Computed values

At the DFT-r2SCAN level, the (10-10) surface plane of Cr3N2 (space group R-3c) (outermost layer Cr3N2, subsurface Cr3N2) shows a surface energy per unit area of 1.94 J/m^2.
At the DFT-r2SCAN level, the (100) surface plane of Ca2O5Te (space group C2/c) (outermost layer Ca, subsurface 2 O) shows a surface energy per unit area of 0.97 J/m^2.
At the DFT-r2SCAN level, the (100) surface plane of BaPtSi3 (space group I4mm) (outermost layer BaPtSi3, subsurface BaPtSi3) shows a surface energy per unit area of 0.85 J/m^2.
According to DFT-r2SCAN, the (101) surface of YAg2 (space group I4/mmm) (ending in Ag over Y) has a surface energy per unit area of 1.38 J/m^2.